At the r2SCAN level, Ag5AuSe4 (C2/m, no. 12) shows a DOS(EF) of 0.19 per eV per atom.
At the r2SCAN level, Ba2PdPt3As4 (P-4m2, no. 115) shows a DOS(EF) of 0.57 per eV per atom.
According to r2SCAN, Sc2Pd2Ge3 (Cmcm) has a DOS(EF) of 0.51 per eV per atom.
At the r2SCAN level, Ca5Ga9 (Cmcm, no. 63) shows a DOS(EF) of 0.22 per eV per atom.
According to r2SCAN, Sc6SnAs3P2 (C2/m, no. 12) has a DOS(EF) of 0.22 per eV per atom.
At the r2SCAN level, LaPt4Zn (Cmmm, no. 65) shows a DOS(EF) of 0.42 per eV per atom.
At the r2SCAN level, V4Fe3Ru (P4/mmm, no. 123) shows a DOS(EF) of 0.90 per eV per atom.
At the r2SCAN level, TbS (Fm-3m) shows a DOS(EF) of 0.42 per eV per atom.